Calculated properties

Task: estimate the hybrid DFT (HSE06) result for substitutional yttrium in diamond-cubic Ge [Fd-3m, No. 227] (at the measured lattice, charge 0, spin 1/2, about C3v symmetry, nucleus: Ge with 3 Ge at 2.51 to 2.52 Å and 1 Y at 3.58 Å, with the most spin) (remark: this charge is never the stable one; probably depends on the cell's size; sensitive to the k-mesh; the isotropic part lacks core polarization).
Answer: isotropic ⁷³Ge hyperfine coupling a -223 MHz and axial ⁷³Ge hyperfine coupling b (A∥ = a + 2b) -7.27 MHz